First-principles data

Compound	Space group	Case	Functional	Surface energy σ [J m⁻²]
Ca1 La2 O6 Pd1	P21/c	(100) slab	r2SCAN	1.29
Fe1 Sb1 Zr1	F-43m	(110) slab	r2SCAN	1.43
Cu5 N18 Zr12	P-62m	(0001) slab	r2SCAN	0.85
L12 Ag3Au	Pm-3m	(111) slab	r2SCAN	0.92